Mo₂TiSi₆ in C222 was studied in PW91, where its D(E) averaged from about 0.2 eV below to about 0.2 eV above EF equals 0.384 states/eV per atom.
Within PBE+D3(BJ), SbVF₈ in C2/m (remark: doubtful) is found to have a D(E) averaged from about 0.2 eV below to about 0.2 eV above EF of 0.128 states/eV per atom and a spin polarisation of the electronic states near the Fermi level of 19.75 %.
Within PBE, PtNi3Si4 in R3 (-4.5% biaxial strain in the (0001) plane) is found to have a D(E) averaged from about 0.2 eV below to about 0.2 eV above EF of 0.440 states/eV per atom, a strain energy per atom of 30.73 meV/atom and a mean in-plane stress σ∥ (positive = tensile) of -7.930 GPa.
Within PBE, Co3PdSi4 in R3 is found to have a D(E) averaged from about 0.2 eV below to about 0.2 eV above EF of 0.436 states/eV per atom.
Within r2SCAN, L12 ScGa3 in Pm-3m is found to have a D(E) averaged from about 0.2 eV below to about 0.2 eV above EF of 0.398 states/eV per atom.
TiS₂ in P3̄m1 was studied in PBE+D3(BJ), where its D(E) averaged from about 0.2 eV below to about 0.2 eV above EF equals 0.178 states/eV per atom, its Fermi-surface average of vF equals 3.330 10⁵ m/s, its Hill shear modulus equals 35.33 GPa, its Hill Young's modulus EH equals 84.23 GPa, its elastic tensor component C11 equals 147.2 GPa and its elastic tensor component C12 equals 28.47 GPa.
Within r2SCAN, ZnAgRe₂ in P4/mmm is found to have a D(E) averaged from about 0.2 eV below to about 0.2 eV above EF of 0.717 states/eV per atom and a Fermi-surface average of vF of 5.481 10⁵ m/s.
Within PBE, ReO₃ in P6₃22 is found to have a D(E) averaged from about 0.2 eV below to about 0.2 eV above EF of 0.216 states/eV per atom.
A 2D slab of ReWS₄ (-2% in-plane uniaxial strain perpendicular to the shortest lattice vector) was studied in LDA, where its D(E) averaged from about 0.2 eV below to about 0.2 eV above EF equals 0.491 states/eV per atom, its strain energy per atom equals 3.643 meV/atom and its σ2D (uniaxial, tensile positive) equals -1.889 N/m.
Within r2SCAN, Heusler InAg₂Li in Fm3̄m is found to have a D(E) averaged from about 0.2 eV below to about 0.2 eV above EF of 0.268 states/eV per atom and a Fermi-surface average of vF of 12.95 10⁵ m/s.
Within LAK, ordered Al₃Si₀.₅Ge₀.₅ in P6̄m2 (uniaxially strained by +3% along [11̄00], zero transverse strain) (remark: doubtful: the k-mesh, or the interpolation on it, may be too coarse) is found to have a D(E) averaged from about 0.2 eV below to about 0.2 eV above EF of 0.425 states/eV per atom.
Ag3Cu2NiSn2 in Pm (+1.5% biaxial strain in the (001) plane) was studied in PBEsol, where its D(E) averaged from about 0.2 eV below to about 0.2 eV above EF equals 0.354 states/eV per atom, its strain energy per atom equals 3.246 meV/atom and its mean in-plane stress σ∥ (positive = tensile) equals 2.250 GPa.
PbHgO₃ in R32 (under biaxial strain of +2% in the (0001) plane) was studied in PBEsol (remark: doubtful), where its D(E) averaged from about 0.2 eV below to about 0.2 eV above EF equals 0.166 states/eV per atom.
Within LDA, HfPd2Te4Se2 in P3m1 (-0.8% biaxial strain in the (0001) plane) is found to have a D(E) averaged from about 0.2 eV below to about 0.2 eV above EF of 0.485 states/eV per atom.
Within RPBE, SnNi₃PbS₂ in R3̄m is found to have a D(E) averaged from about 0.2 eV below to about 0.2 eV above EF of 0.505 states/eV per atom.
ordered CdS₀.₅Se₀.₂₅Te₀.₂₅ in P4mm was studied in LDA, where its D(E) averaged from about 0.2 eV below to about 0.2 eV above EF equals 0.161 states/eV per atom.
ordered Hf₀.₅Zr₀.₅Se₂ in R3̄m (under biaxial strain of +1.5% in the (0001) plane) was studied in PBEsol, where its D(E) averaged from about 0.2 eV below to about 0.2 eV above EF equals 0.320 states/eV per atom, its strain energy per atom equals 6.379 meV/atom and its mean in-plane stress σ∥ (positive = tensile) equals 3.266 GPa.
TaTi in P3m1 was studied in PBEsol, where its D(E) averaged from about 0.2 eV below to about 0.2 eV above EF equals 1.451 states/eV per atom.
MoB₂ in P6₃/mmc (under biaxial strain of +1.5% in the (112̄0) plane) was studied in LAK, where its D(E) averaged from about 0.2 eV below to about 0.2 eV above EF equals 0.169 states/eV per atom.
Within RPBE, Ta3NiSi4 in Pm (-1.5% biaxial strain in the (001) plane) (remark: doubtful: the average over energy may be far from the value at the Fermi level itself, and can even change the other way) is found to have a D(E) averaged from about 0.2 eV below to about 0.2 eV above EF of 0.419 states/eV per atom.
WTa₄N₅ in P6̄m2 was studied in PBE, where its D(E) averaged from about 0.2 eV below to about 0.2 eV above EF equals 0.237 states/eV per atom.
Within LDA (VWN), Au₂Pt in I4/mmm is found to have a D(E) averaged from about 0.2 eV below to about 0.2 eV above EF of 0.459 states/eV per atom and a Fermi-surface average of vF of 7.568 10⁵ m/s.
Within LDA, TaZrCN in P4/mmm (under uniaxial strain of +0.8% in the [001] direction) is found to have a D(E) averaged from about 0.2 eV below to about 0.2 eV above EF of 0.338 states/eV per atom and a Fermi-surface average of vF of 8.519 10⁵ m/s.
Within PBE, TiSi₂ in Fm3̄m is found to have a D(E) averaged from about 0.2 eV below to about 0.2 eV above EF of 1.060 states/eV per atom, a Fermi-surface average of vF of 3.633 10⁵ m/s, a spin polarisation of the electronic states near the Fermi level of 19.39 % and a maximum site-projected spin moment of 0.239 μB.